Formula, System, Theory, Remark, Result
non-crystalline In–Ga–Zn oxide with [In]:[Ga]:[Zn] = 1:1:2, O atom (of those within 4 Å) whose 1s level changes most at an O vacancy (charge 0), LAK with a full core hole on r2SCAN geometries, such values missed their lab check; a learned potential made the glass; some sites may ionize in a larger cell; some sites aren't minima in HSE06; some sites include a lasting rearrangement of the glass, "O K-edge NEXAFS centroid shift scatter (1σ, N = 32 sites) 0.23 eV; defect-induced shift of the O K-edge XANES centroid for the same atom (mean of the 4 sites with 2 Ga + 1 Zn coordination) 0.22 eV; defect-induced shift of the O K-edge XANES centroid for the same atom (mean of the 3 sites with 1 Ga + 3 Zn coordination) -0.14 eV; mean O K-edge center-of-mass shift with respect to the defect-free structure at the same site, 3 sites bonded to 1 In, 1 Ga and 1 Zn 0.15 eV; mean O K-edge center-of-mass shift with respect to the defect-free structure at the same site, 7 sites bonded to 1 In, 1 Ga and 2 Zn -0.11 eV; defect-induced shift of the O K-edge XANES centroid for the same atom (mean of the 3 sites with 1 In + 3 Zn coordination) 0.08 eV"
non-crystalline In–Ga–Zn oxide with [In]:[Ga]:[Zn] = 1:3:6, hydroxyl's O at interstitial H (charge +1), r2SCAN with half a core hole, such values missed their lab check; a learned potential made the glass; some sites aren't minima in HSE06; some sites include a lasting rearrangement of the glass, "O K-edge NEXAFS centroid shift scatter (1σ, N = 31 sites) 0.22 eV; defect-induced shift of the O K-edge XANES centroid for the same atom (mean of the 7 sites with 1 Ga + 1 Zn coordination) 1.38 eV; defect-induced shift of the O K-edge XANES centroid for the same atom (mean of the 3 sites with 1 Ga + 2 Zn coordination) 1.19 eV; defect-induced shift of the O K-edge XANES centroid for the same atom (mean of the 3 sites with 1 In + 1 Zn coordination) 1.48 eV; defect-induced shift of the O K-edge XANES centroid for the same atom (mean of the 6 sites with 1 In + 2 Zn coordination) 1.44 eV; O K-edge XANES centre-of-gravity shift relative to the defect-free host at the same atom, averaged over the 8 sites coordinated by 3 Zn 1.37 eV"
non-crystalline In–Ga–Zn oxide with [In]:[Ga]:[Zn] = 2:1:3, O atom (of those within 4 Å) whose 1s level changes most at an O vacancy (charge 0), r2SCAN with half a core hole, such values missed their lab check; a learned potential made the glass; some sites may ionize in a larger cell; some sites include a lasting rearrangement of the glass, "O K-edge NEXAFS centroid shift scatter (1σ, N = 27 sites) 0.19 eV; defect-induced shift of the O K-edge XANES centroid for the same atom (mean of the 3 sites with 2 In + 1 Ga coordination) -0.26 eV; defect-induced shift of the O K-edge XANES centroid for the same atom (mean of the 4 sites with 2 In + 2 Zn coordination) -0.06 eV; mean O K-edge center-of-mass shift with respect to the defect-free structure at the same site, 5 sites bonded to 1 In, 1 Ga and 2 Zn -0.26 eV"